First-principles data

Formula, Space group, Case, Method, Remark, Result
tetragonal Ir2Ti2Y, "I4/mmm, #139", "(100) face, 8.4 Å thick", r2SCAN+SOC, -, electronic density of states near the Fermi level (within about 0.2 eV) 1.153 states/eV per atom
trigonal Al3Co4Ti2, "P-3m1, #164", "neutral Co vacancy (8-fold site), supercell of 36 atoms", r2SCAN, -, average outward breathing displacement of the defect's nearest neighbours -0.063 Å; max. displacement of host atoms 0.154 Å
orthorhombic InB4Sb5, "Imm2, #44", "(100) face, 7.5 Å thick", HSE12, doubtful: this k-mesh is coarse for a metal, EA 4.14 eV
MgAg2GeSe4, I-4, -, r2SCAN, -, elastic stiffness constant C13 45.68 GPa; elastic stiffness constant C33 61.00 GPa; elastic stiffness constant C44 18.08 GPa; polycrystalline Poisson's ratio ν (Hill average) 0.375; longitudinal sound speed in the polycrystalline material 3.730 km/s; shear sound speed (polycrystalline) 1.668 km/s
triclinic NiAsO2, "P1, #1", "neutral Ni vacancy (next to 3 As and 2 O), supercell of 32 atoms", r2SCAN+rVV10, not the ground state, net spin magnetization integrated over the cell 8 Bohr magnetons; highest spin magnetic moment among all atomic sites 1.610 Bohr magnetons
Y4NbN5, I4, "(100) surface, 11.2 Å film", HSE06, doubtful: it includes the strain energy of another functional's geometry, E_surf 1.58 J m⁻²
tetragonal PtCaBa, "P4/nmm, #129", "(001) face, 16.1 Å thick", BEEF-vdW, -, electronic density of states near the Fermi level (within about 0.2 eV) 0.392 states/eV per atom
orthorhombic HfBaSe3, "Cmcm, #63", "(001) face, 7.8 Å thick", PBEsol, -, ionization energy 4.54 eV
orthorhombic AuURbSe3, "Cmcm, #63", "(110) face, 4.0 Å thick", r2SCAN, -, calculated energy gap 1.06 eV
hexagonal close-packed Al, -, "substitutional Nb atom, with 2.08% niobium", HSE06, "doubtful: the k-mesh, or the interpolation on it, may be too coarse", electronic density of states near the Fermi level (within about 0.4 eV) 0.345 states/eV per atom
monoclinic AuLiP2, "C2/m, #12", "(010) face, 4.8 Å thick", r2SCAN, -, ionization energy 4.71 eV
tetragonal Au2RhY, "I4/mmm, #139", "neutral Au-on-Rh antisite defect, supercell of 36 atoms", r2SCAN+SOC, -, electronic density of states near the Fermi level (within about 0.4 eV) 0.284 states/eV per atom
Sc4C2SSe, P-6m2, "(11-20) surface, 3.4 Å film", HISS+SOC, -, calculated minimum direct energy gap 2.510 eV
cubic Rh7Sc4Ge6, "Im-3m, #229", "Sc-site Nb, 1 out of 8", PET-OMat-S (machine-learned potential), -, substitution energy 1.79 eV
orthorhombic HgCdSeTe, "Pmc2_1, #26", "Te-site P, with 12.5% phosphorus", PBEsol, -, calculated energy separation between the highest filled and lowest empty states 0.000 eV
Y2Pt8P, Cm, -, vdW-DF-cx, -, electronic density of states near the Fermi level (within about 0.4 eV) 0.450 states/eV per atom
monoclinic W3Si5C8, "Cm, #8", -, PBEsol, -, electronic density of states near the Fermi level (within about 0.4 eV) 0.237 states/eV per atom
monoclinic WZnO4, "P2/c, #13", -, DSH, -, calculated widest band gap in the vicinity of the Fermi level 5.389 eV; calculated energy separation between the highest filled and lowest empty states 5.389 eV
Sc2CF2, P-3m1, "sheet, 1 layer", HSE12s, -, EA 3.36 eV
MgRh6Si4, P-6m2, "As substituting for Si (9-fold site), 1 in 12", HSE06, -, electronic density of states near the Fermi level (within about 0.4 eV) 0.263 states/eV per atom
tetragonal Ir2SrSi2, "I4/mmm, #139", -, r2SCAN+SOC, -, electronic density of states near the Fermi level (within about 0.2 eV) 0.249 states/eV per atom
PdNiZnIn, F-43m, -, PBEsol, -, average volume per atom 14.5 Å^3/atom
orthorhombic Zr3GeN, "Cmcm, #63", "N-site O, 1 out of 6", TM, doubtful: it includes the strain energy of another functional's geometry, substitution energy -1.70 eV
L12 Co3Ta, "Pm-3m, #221", -, r2SCAN+SOC, -, electronic density of states near the Fermi level (within about 0.4 eV) 0.803 states/eV per atom
rhombohedral SnScO2, "R-3m, #166", "(11-20) face, 9.6 Å thick", LDA, doubtful: it includes the strain energy of another functional's geometry, E_surf 1.21 J m⁻²
rhombohedral Sc8Si4Te3Se, "R-3m, #166", -, PET-OMat-S (machine-learned potential), -, elastic stiffness constant C44 53.22 GPa; highest zone-center phonon frequency of the computed cell 319.3 cm^-1; mixing energy relative to Sc2SiTe and Sc2SiSe in the R-3m structure 11.75 meV atom⁻¹; polycrystalline Poisson's ratio ν (Hill average) 0.263; longitudinal sound speed in the polycrystalline material 5.282 km/s; shear sound speed (polycrystalline) 2.995 km/s
Ba3CaAg4Se2Te2F4, I4mm, -, PBEsol, -, average volume per atom 22.0 Å^3/atom
2H-TaS2, -, "Ta-site As, 1 out of 8", rVV10, -, substitution energy 4.09 eV
rhombohedral BiLaCa2O6, "R-3, #148", "O-site S, with 4.17% sulfur", HSE06, -, lattice parameter a 6.045 Å; c lattice constant 14.82 Å; average of the 4 shortest interatomic distances from the doping site 2.708 Å; ΔV/V (per-atom volumes) 2.002 %
monoclinic ReTa2S5Se, "Cm, #8", "two-dimensional (2D) nanosheet, number of layers: 2", r2SCAN+D3(BJ), -, energy of cleavage 0.49 J m⁻²
Y3PtPd2In3, P31m, "neutral H interstitial, 27-atom cell, from the pure elements", r2SCAN, -, formation energy -0.50 eV
MnFe2CoNi2, P4/mmm, "(110) surface, 3.4 Å film", PBEsol, -, E_surf 2.58 J m⁻²